First-principles data

compound  case  theory  remark  core-level Zn 2p3/2 binding energy (from the vacuum level of the adsorbate-free surface, calibrated to one measured line) [eV]
hydroxyl-terminated wurtzite ZnO(0001) with bridging OH at a surface density of 5.6 nm⁻²  surface Zn atom (bonded to 3 O, and to O of the adsorbate; 1.3 Å below the adsorbate-free surface's top heavy atom) beside the adsorbed product of the step O-ZnEt* + H2O2 → O-Zn(OEt)* + H2O (earlier: ZnEt2 binds at O-H and loses Et as C2H6), adsorbed at a surface density of 0.92 × 10¹⁴ per cm²  HSE06 ΔSCF on r2SCAN+rVV10 geometries  its lab check passed, but had no case like this; the slab has an unscreened polarization field; the slab's own field lowers the top's lines by roughly 0.2 eV against the substrate's; its calibration, in a metal, may not carry over; the product may have lower forms  1024.32